We ran r²SCAN on O-site N next to O-site N in baddeleyite-type hafnium(IV) oxide (on the O site with 4 Hf neighbours at a mean 2.20 Å and the O site with 4 Hf neighbours at a mean 2.20 Å, net spin 1 μB at charge -1 and 0 μB at charge -2, in a metastable form at charge -2) (remark: one charge is never the lowest (negative U); the pair isn't bound at some charges; this method missed its lab check) and found that its (-1/-2) charge transition level above the VBM is 1.35 eV and its (-1/-2) charge transition level below the CBM is 3.23 eV.